| Crystal | Symmetry | Case | Theory | Remark | Result |
|---|---|---|---|---|---|
| rhombohedral Ga<sub>4</sub>Pd<sub>2</sub>RuCa | R-3m, rhombohedral | - | HSE06 | - | density of states within about 0.4 eV of the Fermi energy 0.297 states/eV per atom |
| tetragonal Ti<sub>5</sub>Se<sub>4</sub> | I4/m, tetragonal | - | r2SCAN | - | density of states within about 0.4 eV of the Fermi energy 0.744 states/eV per atom |
| tetragonal W<sub>2</sub>Ta<sub>3</sub> | I4/mmm, tetragonal | Re<sub>W</sub> defect, site fraction 1/10 | TM | - | density of states within about 0.4 eV of the Fermi energy 0.873 states/eV per atom |
| trigonal Ni<sub>2</sub>LaBaAs<sub>2</sub> | P-3m1, trigonal | - | PBEsol | - | density of states within about 0.4 eV of the Fermi energy 0.665 states/eV per atom |
| FeCo4PdPt5Cu | Pm | - | HSE06 | doubtful: the cell isn't fully relaxed | density of states within about 0.4 eV of the Fermi energy 0.269 states/eV per atom; degree of spin polarisation around E<sub>F</sub> -23.39 %; largest on-site spin moment 3.645 μ_B |
| InGa5N5As | Cm | Si substituting for Ga (site 2 of 5), 1 in 15 | r2SCAN+D3(BJ)+SOC | - | density of states within about 0.4 eV of the Fermi energy 0.066 states/eV per atom |
| HfZr4NbN6 | P3m1 | neutral Zr vacancy (site 2 of 4), 36-atom cell | rMS-RPBEl | - | density of states within about 0.4 eV of the Fermi energy 0.299 states/eV per atom |
| rhombohedral Ga<sub>3</sub>In<sub>3</sub>Se<sub>8</sub> | R-3m, rhombohedral | neutral Ga<sub>Se</sub> defect (next to 1 Ga and 3 In), supercell size: 28 atoms | MS-B86bl | - | density of states within about 0.4 eV of the Fermi energy 0.238 states/eV per atom |
| hexagonal InZr<sub>4</sub>MgC<sub>2</sub> | P-6m2, hexagonal | neutral V<sub>Mg</sub> defect, supercell size: 32 atoms | PBEsol | - | density of states within about 0.4 eV of the Fermi energy 0.543 states/eV per atom |
| monoclinic Ti<sub>2</sub>Zr<sub>2</sub>Hf<sub>3</sub>N<sub>7</sub> | C2/m, monoclinic | - | r2SCAN | - | density of states within about 0.4 eV of the Fermi energy 0.387 states/eV per atom; G<sub>Hill</sub> 168.1 GPa; Young's modulus E in the Hill approximation 418.0 GPa; Voigt-Reuss-Hill Poisson ratio ν<sub>VRH</sub> 0.244 |
| rhombohedral Al<sub>9</sub>CaSr<sub>4</sub> | R-3m, rhombohedral | neutral Ca<sub>i</sub> defect, supercell size: 28 atoms | r2SCAN+D3(BJ) | - | density of states within about 0.4 eV of the Fermi energy 0.406 states/eV per atom |
| NiAgIn4 | P4/mmm | neutral Ni-on-Ag antisite, 24-atom cell | HSE03 | - | density of states within about 0.4 eV of the Fermi energy 0.358 states/eV per atom |
| D019 Co<sub>3</sub>Mo | P6<sub>3</sub>/mmc, hexagonal | - | r2SCAN | - | density of states within about 0.4 eV of the Fermi energy 0.712 states/eV per atom; degree of spin polarisation around E<sub>F</sub> 1.71 %; largest on-site spin moment 0.817 μ_B |
| Ti2VMo5N4 | Pmm2 | neutral Ti vacancy (site 2 of 2), 24-atom cell | PBEsol | - | density of states within about 0.4 eV of the Fermi energy 0.592 states/eV per atom |
| triclinic Al<sub>9</sub>CoRuMo | P1, triclinic | - | r2SCAN | - | density of states within about 0.4 eV of the Fermi energy 0.255 states/eV per atom; degree of spin polarisation around E<sub>F</sub> -23.20 %; largest on-site spin moment 1.347 μ_B |
| hexagonal VTa<sub>4</sub>N<sub>5</sub> | P-6m2, hexagonal | neutral Va<sub>V</sub> defect, supercell size: 40 atoms | r2SCAN+D3(BJ) | - | density of states within about 0.4 eV of the Fermi energy 0.234 states/eV per atom; degree of spin polarisation around E<sub>F</sub> 34.45 %; total magnetic moment per cell 1.708 μ_B; largest on-site spin moment 0.598 μ_B |
| tetragonal BiIn<sub>3</sub>Te<sub>4</sub> | I4/mmm, tetragonal | neutral In<sub>Te</sub> defect (next to 2 Bi and 4 In), supercell size: 32 atoms | HSE06 | - | density of states within about 0.4 eV of the Fermi energy 0.361 states/eV per atom |
| Bi2Te3-type In2Te3 | R-3m | P substituting for In, 1 in 14 | r2SCAN | - | density of states within about 0.4 eV of the Fermi energy 0.131 states/eV per atom |
| rhombohedral GeSi<sub>15</sub> | R3, rhombohedral | Sb<sub>Si</sub> defect (site 5 of 7), site fraction 1/30 | r2SCAN-L | - | density of states within about 0.4 eV of the Fermi energy 0.188 states/eV per atom |
| tetragonal FeMoTi<sub>6</sub> | I4/mmm, tetragonal | Nb<sub>Mo</sub> defect, site fraction 1/4 | r2SCAN+SOC | - | density of states within about 0.4 eV of the Fermi energy 1.355 states/eV per atom |
| cubic CoIrW<sub>6</sub> | Pm-3, cubic | - | r2SCAN+rVV10 | - | density of states within about 0.4 eV of the Fermi energy 0.885 states/eV per atom; degree of spin polarisation around E<sub>F</sub> -5.21 %; largest on-site spin moment 1.712 μ_B |
| tetragonal GaIn<sub>2</sub>Ag<sub>9</sub> | P4/mmm, tetragonal | neutral V<sub>In</sub> defect, supercell size: 24 atoms | SCAN+rVV10 | - | density of states within about 0.4 eV of the Fermi energy 0.304 states/eV per atom |
| Fe3Ir | R-3m | neutral Ir vacancy, 32-atom cell | r2SCAN+rVV10 | - | density of states within about 0.4 eV of the Fermi energy 0.534 states/eV per atom; degree of spin polarisation around E<sub>F</sub> -30.99 %; total magnetic moment per cell 74.51 μ_B; largest on-site spin moment 3.073 μ_B |
| hexagonal Mo₃Rb₂As₃ | P6̄m2 | potassium-for-rubidium substitution (site 1 of 2), 1 out of 8 | r2SCAN+D3(BJ)-ATM | - | density of states within about 0.4 eV of the Fermi energy 0.495 states/eV per atom |